First-principles data

r2SCAN gives Fe<sub>3</sub>Ni<sub>3</sub>Pt<sub>2</sub> in Pmmm, #47 (remark: metallic, and in good metals electrons carry most of the heat) a K/μ of 2.23, a compressional wave velocity of 5.22 km s⁻¹, a transverse acoustic velocity of 2.77 km s⁻¹, an average sound velocity of 3.09 km s⁻¹, a T<sub>D</sub> of 397 K and a minimum phonon thermal conductivity of 1.1 W m-1 K-1. r2SCAN gives Sc<sub>7</sub>GeS<sub>5</sub> in Cmcm, #63 (remark: metallic, and in good metals electrons carry most of the heat) a K/μ of 1.83, a compressional wave velocity of 6.77 km s⁻¹, a transverse acoustic velocity of 3.81 km s⁻¹, an average sound velocity of 4.24 km s⁻¹, a T<sub>D</sub> of 476 K and a minimum phonon thermal conductivity of 1.1 W m-1 K-1. r2SCAN gives V4Fe3Co in P4/mmm (remark: metallic, and in good metals electrons carry most of the heat) a K/μ of 1.50, a compressional wave velocity of 6.05 km s⁻¹, a transverse acoustic velocity of 3.59 km s⁻¹, an average sound velocity of 3.98 km s⁻¹, a T<sub>D</sub> of 512 K and a minimum phonon thermal conductivity of 1.4 W m-1 K-1. r2SCAN+rVV10 gives ordered SrSe<sub>0.2</sub>S<sub>0.8</sub> in C2/m, #12 a K/μ of 1.51, a compressional wave velocity of 5.07 km s⁻¹, a transverse acoustic velocity of 3.01 km s⁻¹, an average sound velocity of 3.33 km s⁻¹, a T<sub>D</sub> of 328 K and a minimum phonon thermal conductivity of 0.67 W m-1 K-1. r2SCAN+rVV10 predicts that trigonal Cs<sub>3</sub>Sb<sub>2</sub>Cl<sub>9</sub> in P-3m1, #164 has a K/μ of 1.84, a compressional wave velocity of 2.75 km s⁻¹, a transverse acoustic velocity of 1.55 km s⁻¹, an average sound velocity of 1.72 km s⁻¹, a T<sub>D</sub> of 161 K and a minimum phonon thermal conductivity of 0.32 W m-1 K-1. r2SCAN gives Pt<sub>2</sub>HfGa in P6<sub>3</sub>/mmc, #194 (remark: metallic, and in good metals electrons carry most of the heat) a K/μ of 2.73, a compressional wave velocity of 4.38 km s⁻¹, a transverse acoustic velocity of 2.17 km s⁻¹, an average sound velocity of 2.44 km s⁻¹, a T<sub>D</sub> of 282 K and a minimum phonon thermal conductivity of 0.73 W m-1 K-1. r2SCAN predicts that Na<sub>5</sub>Tm<sub>4</sub>Si<sub>4</sub>O<sub>16</sub>F in I-4, #82 has a K/μ of 2.09, a compressional wave velocity of 6.03 km s⁻¹, a transverse acoustic velocity of 3.26 km s⁻¹, an average sound velocity of 3.64 km s⁻¹, a T<sub>D</sub> of 478 K and a minimum phonon thermal conductivity of 1.4 W m-1 K-1. r2SCAN+rVV10 predicts that C<sub>5</sub>H<sub>11</sub>O<sub>6</sub>P in P-1, #2 has a K/μ of 2.43, a compressional wave velocity of 3.53 km s⁻¹, a transverse acoustic velocity of 1.82 km s⁻¹, an average sound velocity of 2.04 km s⁻¹, a T<sub>D</sub> of 296 K and a minimum phonon thermal conductivity of 0.95 W m-1 K-1. r2SCAN predicts that W2NiPt8 in C2/m (remark: metallic, and in good metals electrons carry most of the heat) has a K/μ of 2.68, a compressional wave velocity of 4.45 km s⁻¹, a transverse acoustic velocity of 2.22 km s⁻¹, an average sound velocity of 2.49 km s⁻¹, a T<sub>D</sub> of 301 K and a minimum phonon thermal conductivity of 0.81 W m-1 K-1. r2SCAN predicts that Pd8Bi2P in Immm (remark: metallic, and in good metals electrons carry most of the heat) has a K/μ of 5.04, a compressional wave velocity of 3.83 km s⁻¹, a transverse acoustic velocity of 1.52 km s⁻¹, an average sound velocity of 1.72 km s⁻¹, a T<sub>D</sub> of 199 K and a minimum phonon thermal conductivity of 0.58 W m-1 K-1. r2SCAN+rVV10 gives Ba<sub>2</sub>Zr<sub>3</sub>S<sub>8</sub> in C2/m, #12 a K/μ of 3.74, a compressional wave velocity of 4.38 km s⁻¹, a transverse acoustic velocity of 1.95 km s⁻¹, an average sound velocity of 2.20 km s⁻¹, a T<sub>D</sub> of 217 K and a minimum phonon thermal conductivity of 0.51 W m-1 K-1. r2SCAN+rVV10 gives Sn<sub>2</sub>BiSb in R-3m, #166 (remark: metallic, and in good metals electrons carry most of the heat) a K/μ of 2.09, a compressional wave velocity of 3.45 km s⁻¹, a transverse acoustic velocity of 1.86 km s⁻¹, an average sound velocity of 2.08 km s⁻¹, a T<sub>D</sub> of 200 K and a minimum phonon thermal conductivity of 0.42 W m-1 K-1. r2SCAN+rVV10 gives SrCuScTe<sub>3</sub> in Cmcm, #63 a K/μ of 2.10, a compressional wave velocity of 3.62 km s⁻¹, a transverse acoustic velocity of 1.95 km s⁻¹, an average sound velocity of 2.18 km s⁻¹, a T<sub>D</sub> of 215 K and a minimum phonon thermal conductivity of 0.46 W m-1 K-1. r2SCAN+rVV10 gives La<sub>4</sub>GaTe<sub>2</sub>Se in P2/m, #10 (remark: metallic, and in good metals electrons carry most of the heat) a K/μ of 1.92, a compressional wave velocity of 3.99 km s⁻¹, a transverse acoustic velocity of 2.21 km s⁻¹, an average sound velocity of 2.46 km s⁻¹, a T<sub>D</sub> of 231 K and a minimum phonon thermal conductivity of 0.47 W m-1 K-1. r2SCAN gives SrCuGa<sub>2</sub> in R-3m, #166 (remark: metallic, and in good metals electrons carry most of the heat) a K/μ of 1.76, a compressional wave velocity of 4.29 km s⁻¹, a transverse acoustic velocity of 2.44 km s⁻¹, an average sound velocity of 2.71 km s⁻¹, a T<sub>D</sub> of 289 K and a minimum phonon thermal conductivity of 0.65 W m-1 K-1. r2SCAN gives Pd6Ge2Sb in P-62m (remark: metallic, and in good metals electrons carry most of the heat) a K/μ of 3.98, a compressional wave velocity of 4.34 km s⁻¹, a transverse acoustic velocity of 1.88 km s⁻¹, an average sound velocity of 2.12 km s⁻¹, a T<sub>D</sub> of 252 K and a minimum phonon thermal conductivity of 0.71 W m-1 K-1. r2SCAN gives YNiAl<sub>11</sub> in C2/m, #12 (remark: metallic, and in good metals electrons carry most of the heat) a K/μ of 2.58, a compressional wave velocity of 6.43 km s⁻¹, a transverse acoustic velocity of 3.25 km s⁻¹, an average sound velocity of 3.64 km s⁻¹, a T<sub>D</sub> of 426 K and a minimum phonon thermal conductivity of 1.1 W m-1 K-1. r2SCAN+rVV10 gives RbLaSiS<sub>4</sub> in Pnma, #62 a K/μ of 2.87, a compressional wave velocity of 3.38 km s⁻¹, a transverse acoustic velocity of 1.65 km s⁻¹, an average sound velocity of 1.85 km s⁻¹, a T<sub>D</sub> of 185 K and a minimum phonon thermal conductivity of 0.42 W m-1 K-1. r2SCAN+U predicts that Y<sub>5</sub>W<sub>2</sub>O<sub>12</sub> in C2/m, #12 has a K/μ of 2.19, a compressional wave velocity of 6.48 km s⁻¹, a transverse acoustic velocity of 3.45 km s⁻¹, an average sound velocity of 3.86 km s⁻¹, a T<sub>D</sub> of 485 K and a minimum phonon thermal conductivity of 1.3 W m-1 K-1. r2SCAN+U predicts that monoclinic CeTaO4 in P21/c has a K/μ of 2.38, a compressional wave velocity of 5.34 km s⁻¹, a transverse acoustic velocity of 2.77 km s⁻¹, an average sound velocity of 3.10 km s⁻¹, a T<sub>D</sub> of 388 K and a minimum phonon thermal conductivity of 1.1 W m-1 K-1. r2SCAN gives Fe<sub>4</sub>Co<sub>2</sub>GeSi in P-4m2, #115 (remark: metallic, and in good metals electrons carry most of the heat) a K/μ of 2.13, a compressional wave velocity of 6.18 km s⁻¹, a transverse acoustic velocity of 3.32 km s⁻¹, an average sound velocity of 3.70 km s⁻¹, a T<sub>D</sub> of 494 K and a minimum phonon thermal conductivity of 1.4 W m-1 K-1. r2SCAN predicts that Cd4ZnS5 in R3m has a K/μ of 3.34, a compressional wave velocity of 4.35 km s⁻¹, a transverse acoustic velocity of 2.01 km s⁻¹, an average sound velocity of 2.27 km s⁻¹, a T<sub>D</sub> of 233 K and a minimum phonon thermal conductivity of 0.56 W m-1 K-1. r2SCAN predicts that La<sub>2</sub>Rh<sub>3</sub>ZnSi<sub>4</sub> in P-4m2, #115 (remark: metallic, and in good metals electrons carry most of the heat) has a K/μ of 3.08, a compressional wave velocity of 5.22 km s⁻¹, a transverse acoustic velocity of 2.49 km s⁻¹, an average sound velocity of 2.80 km s⁻¹, a T<sub>D</sub> of 319 K and a minimum phonon thermal conductivity of 0.83 W m-1 K-1. r2SCAN+U predicts that LiNbO3-type FeScO<sub>3</sub> has a K/μ of 2.28, a compressional wave velocity of 8.25 km s⁻¹, a transverse acoustic velocity of 4.34 km s⁻¹, an average sound velocity of 4.85 km s⁻¹, a T<sub>D</sub> of 652 K and a minimum phonon thermal conductivity of 1.9 W m-1 K-1. r2SCAN+rVV10 gives LaOI in P4/nmm, #129 a K/μ of 1.39, a compressional wave velocity of 3.27 km s⁻¹, a transverse acoustic velocity of 1.98 km s⁻¹, an average sound velocity of 2.19 km s⁻¹, a T<sub>D</sub> of 219 K and a minimum phonon thermal conductivity of 0.46 W m-1 K-1. r2SCAN predicts that Ta<sub>6</sub>Mo<sub>5</sub>Fe in Immm, #71 (remark: metallic, and in good metals electrons carry most of the heat) has a K/μ of 2.49, a compressional wave velocity of 5.03 km s⁻¹, a transverse acoustic velocity of 2.57 km s⁻¹, an average sound velocity of 2.88 km s⁻¹, a T<sub>D</sub> of 339 K and a minimum phonon thermal conductivity of 0.88 W m-1 K-1. r2SCAN gives Mg<sub>4</sub>In<sub>7</sub>Sn in P-1, #2 (remark: metallic, and in good metals electrons carry most of the heat) a K/μ of 3.95, a compressional wave velocity of 3.23 km s⁻¹, a transverse acoustic velocity of 1.41 km s⁻¹, an average sound velocity of 1.59 km s⁻¹, a T<sub>D</sub> of 164 K and a minimum phonon thermal conductivity of 0.40 W m-1 K-1. r2SCAN+rVV10 gives (N<sub>2</sub>H<sub>6</sub>)(BF<sub>4</sub>)<sub>2</sub> in P-1, #2 a K/μ of 2.38, a compressional wave velocity of 4.82 km s⁻¹, a transverse acoustic velocity of 2.50 km s⁻¹, an average sound velocity of 2.80 km s⁻¹, a T<sub>D</sub> of 409 K and a minimum phonon thermal conductivity of 1.3 W m-1 K-1. r2SCAN gives Ba8Ag2Zn in C2/m (remark: metallic, and in good metals electrons carry most of the heat) a K/μ of 1.92, a compressional wave velocity of 2.13 km s⁻¹, a transverse acoustic velocity of 1.18 km s⁻¹, an average sound velocity of 1.32 km s⁻¹, a T<sub>D</sub> of 110 K and a minimum phonon thermal conductivity of 0.20 W m-1 K-1. r2SCAN gives stillwellite-type PrGeBO5 in P31 a K/μ of 2.09, a compressional wave velocity of 6.78 km s⁻¹, a transverse acoustic velocity of 3.67 km s⁻¹, an average sound velocity of 4.09 km s⁻¹, a T<sub>D</sub> of 533 K and a minimum phonon thermal conductivity of 1.5 W m-1 K-1. r2SCAN gives RbC<sub>3</sub>O<sub>3</sub> in C2/m, #12 a K/μ of 2.64, a compressional wave velocity of 3.60 km s⁻¹, a transverse acoustic velocity of 1.81 km s⁻¹, an average sound velocity of 2.03 km s⁻¹, a T<sub>D</sub> of 251 K and a minimum phonon thermal conductivity of 0.69 W m-1 K-1. r2SCAN+rVV10 gives Sr<sub>11</sub>InP<sub>9</sub> in Iba2, #45 a K/μ of 1.45, a compressional wave velocity of 4.64 km s⁻¹, a transverse acoustic velocity of 2.78 km s⁻¹, an average sound velocity of 3.08 km s⁻¹, a T<sub>D</sub> of 305 K and a minimum phonon thermal conductivity of 0.63 W m-1 K-1.